Computed values

r2SCAN meta-GGA predicts that Pd$_7$InSb$_2$As$_2$ (I4/mmm) has a mean Bader charge (Pd) of -0.28 e, a mean Bader charge (In) of 0.82 e, a mean Bader charge (Sb) of 0.41 e and a mean Bader charge (As) of 0.15 e.